Computed values

tetragonal MnIr₇ (I4/mmm) | DFT (PBEsol) | net spin moment: 0.00 Bohr magnetons per atom
NiAgAl2 (Fm-3m) | PET-OMat-S (machine-learned potential) | E_f: -0.26 eV atom⁻¹
hexagonal Sc₃RhPd₂Ga₃ (P6̄2m) | PBEsol+DMFT | maximum long-time d-shell magnetic moment in the paramagnetic phase: 0.037 Bohr magnetons | max. d-shell μ_inst: 1.180 Bohr magnetons | quasiparticle mass enhancement 1/Z: 1.012
MgHg2Zn3Te6 (P3m1), -2.4% biaxial strain in the (10-10) plane | DFT (r2SCAN) | electron effective mass m*: 0.08 m₀
monoclinic Ba₂LaNbO₆ (C2/m), uniaxial strain ε = +3% along [010] | HSE06+BSE (remark: doubtful) | exciton binding energy (lowest direct state): 0.622 eV | refractive index at 589 nm including excitonic effects: 2.231
Al3BN4 (P-6m2) | RPA@r2SCAN | E_f: -0.92 eV atom⁻¹
tetragonal IrPtNi₃Al₅ (P4mm), biaxially strained by -1.2% in the (001) plane | DFT (r2SCAN) | unit-cell edge length a: 2.877 Å | lattice constant c: 15.17 Å | crystal density: 9.238 g cm⁻³ | ⟨dNN⟩: 2.519 Å | shortest Al nearest-neighbour distance: 2.477 Å | longest Al bond length in the first coordination shell: 3.447 Å
triclinic MnGa₂S₂Se₂ (P1) | r2SCAN+rVV10 | electron effective mass m*: 0.70 m₀
orthorhombic Ta₂MoO₈ (Cmm2) | DFT (r2SCAN) | E_f: -2.73 eV atom⁻¹
rhombohedral AuVO₃ (R3̄) | PET-MAD-S 1.6 (machine-learned potential) (remark: doubtful: the cell is unstable against strain in DFT) | single-crystal elastic constant C11: 199.8 GPa | single-crystal elastic constant C12: 118.0 GPa | single-crystal elastic constant C13: 103.1 GPa | single-crystal elastic constant C33: 238.6 GPa | single-crystal elastic constant C44: -16.83 GPa
thiourea (CH₄N₂S) phase VI, under 1.5 GPa | DFT-LDA | computed bandgap energy: 2.95 eV
tetragonal K₂NaLaF₆ (P4/mbm) | BLYP+D3 | E_f: -3.63 eV atom⁻¹
L12 Ni₃In | optB86b-vdW | average volume per atom: 12.8 Å^3/atom
trigonal ZrPtSe₂Te₂ (P3̄m1) | rev-vdW-DF2 | density of electronic states g(E) within roughly 0.2 eV on either side of the Fermi level: 0.342 states/eV per atom
MoSi2-type Ti2Pd (I4/mmm), +2.25% shear strain between [100] and [001] | LAK | density of electronic states g(E) within roughly 0.2 eV on either side of the Fermi level: 0.583 states/eV per atom | mean Fermi velocity ⟨vF⟩: 4.559 10⁵ m/s
tetragonal Y₂TeO₆ (I4̄2m) | rMS-RPBEl | electron effective mass m*: 0.71 m₀
rhombohedral GdYSb₂ (R3̄m), keeping the GdYAs₂ lattice | DFT (r2SCAN) | net spin moment: 1.75 Bohr magnetons per atom
trigonal IrCo₂ (P3̄m1), +2.4% biaxial strain parallel to (0001), zero out-of-plane strain | DFT (PBEsol) | ⟨dNN⟩: 2.506 Å | shortest Ir nearest-neighbour distance: 2.607 Å | longest Ir bond length in the first coordination shell: 2.660 Å
rhombohedral HfTiNi₂Si₂ (R3m), biaxially strained by -0.5% in the (0001) plane | TM | average volume per atom: 14.7 Å^3/atom
orthorhombic BaPd₂Si (Pmmn) | optPBE-vdW | E_f: -0.69 eV atom⁻¹
tetragonal CrAg₃ (I4/mmm) | hybrid DFT (HSE06) | S-wave velocity of the polycrystalline material: 1.523 km/s | θD from elastic constants: 197.1 K
orthorhombic IrCo₃Ni (Imm2), biaxially strained by -2% in the (010) plane | DFT (PBEsol) | unit-cell edge length a: 2.502 Å | b lattice parameter: 3.579 Å | lattice constant c: 12.22 Å | crystal density: 12.97 g cm⁻³ | ⟨dNN⟩: 2.377 Å | shortest Ni nearest-neighbour distance: 2.339 Å
orthorhombic Zr₂PdSi₂ (Immm), uniaxial strain ε = +3% along [010] | LAK | density of electronic states g(E) within roughly 0.2 eV on either side of the Fermi level: 0.532 states/eV per atom
tetragonal Ti₅Co₄Al (P4/mmm) | PET-OMat-S (machine-learned potential) | single-crystal elastic constant C44: 61.39 GPa | Poisson's ratio (Voigt–Reuss–Hill average): 0.340 | polycrystalline longitudinal elastic wave velocity vl: 5.906 km/s | S-wave velocity of the polycrystalline material: 2.909 km/s | θD from elastic constants: 404.7 K
tetragonal MnN (I4/mmm), biaxially strained by -1% in the (100) plane | PET-OMat-S (machine-learned potential) | E_strained − E_unstrained: 2.284 meV/atom | direction-averaged in-plane stress σip (positive for tension): -4.565 GPa
tetragonal Li₂MgCdBi₂ (P4̄m2) | DFT (PBEsol) | Hill-averaged shear modulus GH: 19.78 GPa | Young's modulus (Voigt–Reuss–Hill average): 49.99 GPa | single-crystal elastic constant C11: 64.33 GPa | single-crystal elastic constant C12: 17.16 GPa | single-crystal elastic constant C13: 24.75 GPa | single-crystal elastic constant C33: 55.55 GPa
monoclinic HfNbCoGe₂ (C2/m), biaxially strained by +1% in the (001) plane | DFT (PBEsol) | computed bandgap energy: 0.00 eV
TaWSSe3 (P-3m1), at 8 GPa | DFT-LDA | density of electronic states g(E) within roughly 0.4 eV on either side of the Fermi level: 0.378 states/eV per atom
monoclinic B₂SbAs (Cm), +3% strain along the [100] axis, no transverse cell relaxation | r2SCAN-L | electron effective mass m*: 0.30 m₀
triclinic La₂PdAuAg₄ (P1), P1 ordered phase, 67% dissimilar pairs | SOGGA (remark: doubtful: it includes the strain energy of another functional's geometry) | energy relative to the C2 ordering: 1.895 meV/atom
trigonal Na₂BeGeP₂ (P3m1), keeping the Na₂BeGeAs₂ lattice | DFT (r2SCAN) | median energy of optical excitations: 3.942 eV
Nb3CrAl2C2 (P3m1) | AM05 (remark: doubtful: it includes the strain energy of another functional's geometry) | E_f: -0.46 eV atom⁻¹